Computed values

scandium trialuminide (Al3Sc) in Pm-3m, self-supporting film (orientation (111), thickness 4.01 nm), 17 ML, T = 300 K, I ∥ [10-1] by r²SCAN (remark: not checked against measurements) => ballistic conductance per width G/W at -0.2 eV relative to the Fermi level 21.4 G₀/nm, ballistic conductance per width G/W at -0.1 eV relative to the Fermi level 21.1 G₀/nm, ballistic conductance per width G/W at +0.1 eV relative to the Fermi level 19.7 G₀/nm, ballistic conductance per width G/W at +0.2 eV relative to the Fermi level 19.0 G₀/nm